Simulation summary

FePtSe in P$\bar{3}$m1
functional: HSE06+D3(BJ)
D(E) averaged from about 0.2 eV below to about 0.2 eV above E$_F$: 0.428 states/eV per atom
DOS spin polarization near E$_F$: -2.83 %
largest local spin magnetic moment μ$_{spin}$: 3.166 μB

BiIrTi$_6$ in Pm$\bar{3}$, P = 6 GPa
functional: HSEsol+SOC
D(E) averaged from about 0.2 eV below to about 0.2 eV above E$_F$: 0.536 states/eV per atom